Calculated properties

At the r2SCAN+rVV10 level, Sc6As2SeS3 (C2) shows an electronic density of states near the Fermi level (within about 0.4 eV) of 0.439 states/eV per atom.